Formula, Case, Theory, Remark, Relative total energy (P3m1 phase taken as zero) [meV atom⁻¹]
4H-silicon carbide, relaxed from P63mc, DFT (PBEsol), doubtful: it includes the strain energy of another functional's geometry, -0.34